DFT results

Task: estimate the r²SCAN result for BaNiP (space group P63/mmc).
Answer: bulk modulus B0 74 GPa

Task: estimate the r2SCAN+D4 result for Ta3V3MoSe14 (space group R3).
Answer: bulk modulus B0 39 GPa